DFT results

YPd [Pnma, No. 62] was studied in r2SCAN, where its plasma frequency equals 3.78 eV, its rms Fermi velocity equals 4.26 ×10⁵ m/s, its resistivity times mean free path equals 15.6 ×10⁻¹⁶ Ω m², its lowest plasma frequency equals 3.13 eV, its highest plasma frequency equals 4.29 eV and its resistivity times mean free path along best axis equals 12.4 ×10⁻¹⁶ Ω m².
VCrPt6 [P-6m2, No. 187] was studied in r2SCAN, where its plasma frequency equals 3.27 eV, its rms Fermi velocity equals 2.11 ×10⁵ m/s, its resistivity times mean free path equals 11.2 ×10⁻¹⁶ Ω m², its lowest plasma frequency equals 2.37 eV, its highest plasma frequency equals 3.63 eV and its resistivity times mean free path along best axis equals 9.51 ×10⁻¹⁶ Ω m².
Pd5Cu2Au5 [C2/m, No. 12] was studied in r2SCAN, where its plasma frequency equals 5.71 eV, its rms Fermi velocity equals 7.33 ×10⁵ m/s, its resistivity times mean free path equals 12.0 ×10⁻¹⁶ Ω m², its lowest plasma frequency equals 5.23 eV, its highest plasma frequency equals 5.97 eV and its resistivity times mean free path along best axis equals 10.6 ×10⁻¹⁶ Ω m².
Within r2SCAN, Sc4Ti2Ge3N3 [C2/c, No. 15] is found to have a plasma frequency of 2.33 eV, a rms Fermi velocity of 3.12 ×10⁵ m/s, a resistivity times mean free path of 30.8 ×10⁻¹⁶ Ω m², a lowest plasma frequency of 1.72 eV, a highest plasma frequency of 2.70 eV and a resistivity times mean free path along best axis of 24.9 ×10⁻¹⁶ Ω m².